DFT results

compound, system, method, result
activated complex through which CuI and SiCl4 exchange ligands in the gas phase to form CuCl and SiCl3I, singlet path, ωB97X-D3(BJ), forming Si–I bond length 3.30 Å; MBO of the forming Si–I bond 0.20
gas-phase reaction SiH2IOCH3 + CH3OH → SiH2(OCH3)2 + HI, -, ωB97X-D3(BJ), d(Si-I) for the reacting bond of reactant 1 2.43 Å; Mayer bond order of the reacting Si-I bond in the first reactant 1.12; Hirshfeld atomic charge on silicon in reactant 1 0.36 e; length of the hydrogen–oxygen bond that reacts in the second reactant 0.96 Å; Mayer's bond order for the reacting hydrogen-oxygen bond in the second-listed reactant 0.98
"SiH2I2 + SiF2 → SiH2ISiF2I (insertion, gas phase)", -, ωB97X-D3(BJ), Si···I separation in the product after cleavage of this bond 3.88 Å; BO_Mayer(Si–I) of the broken bond in the product 0.04; Si-Si distance (new bond in the product) 2.32 Å; Si-Si Mayer bond order (new bond in the product) 0.91; distance between the newly bonded Si and I atoms in the product 2.40 Å; Mayer bond order of the product's new silicon–iodine bond 1.21
activated complex through which TaH3I2 and SiH4 exchange ligands in the gas phase to form TaH4I and SiH3I, singlet path, ωB97X-D3(BJ), forming Si–I bond length 2.75 Å; MBO of the forming Si–I bond 0.63
the reactant complex of the gas-phase ligand exchange CuI + SiH(CH3)3 → CuH + SiI(CH3)3, singlet, ωB97X-D3(BJ), Si–I distance (bond formed in the reaction) 4.65 Å; Si-I Mayer bond order (bond formed by the reaction) 0.00